First-principles data

1. Hf3Zr2Fe2 (C2/m), (100) slab, outermost layer half a plane of Hf, subsurface Hf and Zr: r²SCAN tensile surface stress averaged over directions 1.3 N/m
2. Ti2Pt2GaSb (I-42d), (001) slab, outermost layer half a plane of Pt, subsurface Ti2GaSb: r²SCAN tensile surface stress averaged over directions 1.9 N/m
3. VPt8 (I4/mmm), (100) slab, outermost layer Pt, subsurface 2 Pt: r²SCAN tensile surface stress averaged over directions 3.2 N/m
4. AgCu2PS4 (Pmn2_1), (010) slab, outermost layer 2 S, subsurface 2 Cu: r²SCAN tensile surface stress averaged over directions 0.4 N/m
5. CaPt2O4 (P4_2/mmc), (110) slab, outermost layer half a plane of CaO2, subsurface Pt and 2 O: r²SCAN tensile surface stress averaged over directions 0.8 N/m
6. Ba2YGaTe5 (Cmc2_1), (100) slab, outermost layer Ba2YGaTe5, subsurface Ba2YGaTe5: r2SCAN+rVV10 tensile surface stress averaged over directions 0.1 N/m
7. LiPrGe2 (Pnma), (102) slab, outermost layer Pr, subsurface Pr and Li: r²SCAN tensile surface stress averaged over directions 0.3 N/m
8. BaTe2 (I4/mcm), (112) surface, ending in Te over Ba2Te2: r2SCAN+rVV10 tensile surface stress averaged over directions 0.4 N/m
9. Sm2SCl4 (C2/c), (311) slab, outermost layer half a plane of Cl, subsurface half a plane of Cl and SCl: r²SCAN (remark: 4f levels left out) tensile surface stress averaged over directions 0.3 N/m
10. KNH2 (P2_1/m), (001) slab, outermost layer 2 H, subsurface N: r2SCAN+rVV10 tensile surface stress averaged over directions 0.1 N/m
11. Ba5LaS6 (C2/m), (010) slab, outermost layer 2 Ba, subsurface 2 S: r2SCAN+rVV10 tensile surface stress averaged over directions 0.5 N/m
12. Sc2ZrN3 (Immm), (001) slab, outermost layer half a plane of ZrN, subsurface ScN: r²SCAN tensile surface stress averaged over directions 1.6 N/m
13. Ta10W (C2/m), (40-3) slab, outermost layer Ta10W, subsurface Ta10W: r²SCAN tensile surface stress averaged over directions 2.9 N/m
14. BeGeSb2 (I-42d), (110) surface, ending in Sb over BeGe: r2SCAN+rVV10 tensile surface stress averaged over directions 0.5 N/m
15. NiRhP (P4/nmm), (100) slab, outermost layer NiRhP, subsurface NiRhP: r²SCAN tensile surface stress averaged over directions 1.2 N/m
16. LaPt4In (F-43m), (110) slab, outermost layer half a plane of Pt, subsurface LaPt2In: r²SCAN tensile surface stress averaged over directions 1.7 N/m